Computed values

When Y2In in P63/mmc is calculated with r2SCAN+rVV10, the density is 5.77 g/cm³, the energy above competing phases is -6 meV/atom, the cohesive energy is 4.28 eV/atom and the states at Fermi level is 0.59 per eV per atom.
We ran hybrid DFT (HSE06) on Mg$_{2}$CdO$_{3}$ in #36 and found that its calculated band gap is 3.41 eV.